Simulation summary

When the hafnium nickel silicide HfNi$_2$Si$_2$ (I4/mmm, No. 139) (+1% uniaxial strain along [001]) is calculated with MS-B86bl, the atomic volume is 13.4 Å^3/atom.
We ran DFT (r2SCAN) on the lead magnesium tin telluride Pb$_3$MgSnTe$_5$ (R3m, No. 160) and found that its stiffness matrix element C13 is 32.49 GPa, its stiffness matrix element C33 is 68.01 GPa, its stiffness matrix element C44 is 33.87 GPa, its ν$_{VRH}$ is 0.266, its longitudinal acoustic velocity (polycrystalline average) is 3.272 km/s and its transverse elastic wave velocity in the polycrystal is 1.847 km/s.
We ran WC on VFe2 (Immm) (remark: doubtful) and found that its electronic density of states near the Fermi level (within about 0.2 eV) is 0.657 states/eV per atom, its mean Fermi speed is 3.563 10⁵ m/s, its DOS spin polarization near E$_F$ is 7.63 % and its maximum atom-resolved spin moment is 2.130 μB.
We ran PET-OMAD-S (machine-learned potential) on intermetallic Ti$_3$TaAl$_4$ (C2/m, No. 12) and found that its E$_f$ is -0.37 eV atom⁻¹.
When intermetallic WNiPt$_3$ (Cm, No. 8) is calculated with SCAN (remark: doubtful: it includes the strain energy of another functional's geometry), the E$_f$ is -0.32 eV atom⁻¹.
When LaYRhPd (Amm2) is calculated with r²SCAN+rVV10, the E$_f$ is -0.83 eV atom⁻¹.
When the magnesium cadmium tin sulfide MgCdSnS$_3$ (P3m1, No. 156) (+0.5% biaxial strain in the (11-20) plane) is calculated with PET-OMat-S (machine-learned potential), the atomic volume is 21.4 Å^3/atom.
We ran DFT (r2SCAN) on ordered Hg$_{0.4}$Zn$_{0.6}$S$_{0.4}$Te$_{0.6}$ (Imm2, No. 44) (+2% uniaxial strain along [100], other dimensions held) (remark: without LO-TO splitting) and found that its highest optical phonon frequency at Γ is 263 cm⁻¹.
We ran PET-OMat-S (machine-learned potential) on GaInNAs (Pmn21) and found that its atomic volume is 19.4 Å^3/atom.
When Ag$_2$CdGeSe$_4$ (I$\bar{4}$, No. 82) is calculated with DFT-PBEsol (remark: doubtful), the lattice thermal conductivity at 300 K, averaged over x, y and z is 0.739 W m⁻¹ K⁻¹, the phonon thermal conductivity perpendicular to the c-axis at 300 K is 0.724 W m⁻¹ K⁻¹, the lattice thermal conductivity in the c direction at 300 K is 0.770 W m⁻¹ K⁻¹ and the isotopically pure lattice thermal conductivity κ$_{pure}$ at 300 K, averaged over x, y and z is 0.742 W m⁻¹ K⁻¹.
When intermetallic YTa$_2$Ni$_2$ (I4/mmm, No. 139) is calculated with DFT-PBEsol, the atomic volume is 17.5 Å^3/atom.
We ran DFT (r2SCAN) on intermetallic V$_2$Ni$_5$Pd (I4/mmm, No. 139) and found that its E$_f$ is -0.13 eV atom⁻¹.
When intermetallic Ta$_3$TiW$_4$ (P4/mmm, No. 123) is calculated with PET-OMAD-S (machine-learned potential) (remark: without LO-TO splitting), the highest optical phonon frequency at Γ is 266 cm⁻¹.
When intermetallic CdCu (P$\bar{6}$m2, No. 187) (on the lattice of AuCu) is calculated with sX-LDA, the electronic density of states near the Fermi level (within about 0.2 eV) is 0.263 states/eV per atom and the mean Fermi speed is 13.86 10⁵ m/s.
We ran TASK on ZnBeSi$_2$As$_4$ (I$\bar{4}$, No. 82) (remark: doubtful) and found that its average electron effective mass is 0.31 m_0.
When copper aluminum telluride (P$\bar{4}$m2, No. 115) is calculated with DFT-PBEsol, the theoretical lowest direct band-gap energy E$_{dir}$ is 0.745 eV. In the lab, CuAlTe2 (chalcopyrite, I-42d) shows a band gap of 2.06 eV (300 K).
We ran DFT-PBEsol on the calcium zirconium lead oxide CaZrPbO$_5$ (P$\bar{1}$, No. 2) and found that its ε$_s$ is 34.7.
When intermetallic MgPd$_2$Cu (P4/mmm, No. 123) is calculated with hybrid DFT (HSE06), the theoretical electronic band gap is 0.00 eV.
When intermetallic ScPd$_2$InGa$_2$ (P$\bar{3}$m1, No. 164) is calculated with DFT (r2SCAN), the electronic density of states near the Fermi level (within about 0.2 eV) is 0.468 states/eV per atom.
When the indium gallium antimonide InGa$_5$Sb$_6$ (Pmm2, No. 25) is calculated with TASK, the theoretical electronic band gap is 0.53 eV.
We ran hybrid DFT (HSE06) on ZnAl2SnN4 (I-42m) and found that its atomic volume is 11.8 Å^3/atom.
We ran vdW-DF3-opt2 on ordered LiCl$_{0.5}$Br$_{0.5}$ (P$\bar{4}$m2, No. 115) and found that its atomic volume is 22.4 Å^3/atom.
When MgZn3O4 (R-3m) is calculated with DFT-PBEsol, the E$_f$ is -1.72 eV atom⁻¹.
We ran MS-B86bl on the yttrium tantalum arsenide YTaAs (I4/mmm, No. 139) and found that its atomic volume is 20.3 Å^3/atom.
We ran r²SCAN+rVV10 on intermetallic Mg$_2$PdAg (Fm$\bar{3}$m, No. 225) and found that its E$_f$ is -0.44 eV atom⁻¹.
We ran DFT-PBEsol on Rb2Sb2STe3 (P1) and found that its average electron effective mass is 0.52 m_0.
We ran HISS on the calcium lead antimonide Ca$_2$PbSb$_2$ (Immm, No. 71) and found that its atomic volume is 30.4 Å^3/atom.
We ran mBEEF on intermetallic LiNbOsSn (F$\bar{4}$3m, No. 216) and found that its average electron effective mass is 0.38 m_0.
We ran rigid-ion Morse (force field) on Ni2GeO4 (Fd-3m) (at 16 GPa) and found that its atomic volume is 9.4 Å^3/atom.
When the lithium nickel telluride LiNiTe$_2$ (R$\bar{3}$m, No. 166) is calculated with AM05, the electronic density of states near the Fermi level (within about 0.2 eV) is 0.698 states/eV per atom and the mean Fermi speed is 4.625 10⁵ m/s.
When Mg2HgSTe2 (Imm2) is calculated with DFT (r2SCAN), the average electron effective mass is 0.17 m_0.
We ran PET-MAD-S 1.6+D3(BJ) (machine-learned potential) on ordered Sr$_2$AuAs$_{0.5}$P$_{0.5}$ (P2/m, No. 10) and found that its minimum optical phonon frequency ω$_{min}$ at the Γ point (imaginary modes negative) is 23.04 cm⁻¹.